RPBE ΔSCF on r²SCAN+rVV10 geometries gives a surface Co atom (bonded to 6 Si, and to C of the adsorbate; 0.5 Å below the adsorbate-free surface's top heavy atom) beside reacted CF2 (split into CF (on Co and Si) and F (on Si)) on uncovered (111) face of CoSi2 with a terminal silicon–cobalt–silicon trilayer (adsorption density 0.91 nm⁻²) (remark: its lab check passed, but had no case like this; other products may be lower) a Co 2p3/2 binding energy shift relative to the substrate peak of -0.29 eV.
r²SCAN ΔSCF on r²SCAN+rVV10 geometries predicts that a surface Co atom (bonded to 9 Co, and to As of the adsorbate; level with the adsorbate-free surface's top heavy atom; one of 2 alike) beside reacted AsH3 (split into As (on Co) and 3 × H (on Co)) on clean Co(0001) (adsorption density 1.19 nm⁻²) (remark: its lab check passed, but had no case like this; other products may be lower; about the mean of a spin-split line) has a Co 2p3/2 binding energy shift relative to the substrate peak of -0.05 eV, a Co 2p3/2 CLS in the initial-state approximation, relative to the substrate peak of -0.06 eV and a relaxation contribution to the Co 2p3/2 chemical shift with respect to the substrate peak of 0.01 eV.